Calculated properties

H-terminated Si(111) (one H per surface Si atom), one impact of a neutral 25 eV Ar atom, normal incidence aimed 1.72 Å from H and 1.72 Å from Si, the first 1.5 Å above the top and the second at the top, slab at 0 K by r2SCAN molecular dynamics (remark: one trajectory, not a mean) → final KE of the retained atoms (t = 533 fs) 4.87 eV, ΔE_pot(t_end = 533 fs) 11.11 eV, energy dissipated by the damping representing the surrounding solid by the end of the 533 fs run 9.15 eV
hydroxylated monoclinic HfO2(001), with 7.6 bridging OH per nm², after adding 7.6 HF per nm², one impact of a neutral 25 eV Ar atom, incident along the normal, aimed at a point 0.1 Å from the highest Hf atom, on a line that passes 0.70 Å from F at the top and 1.99 Å from H at the top, slab at 0 K by r2SCAN molecular dynamics (remark: the total energy wasn't well conserved; one trajectory, not a mean) → final KE of the retained atoms (t = 450 fs) 4.71 eV, ΔE_pot(t_end = 450 fs) 7.62 eV, energy dissipated by the damping representing the surrounding solid by the end of the 450 fs run 8.29 eV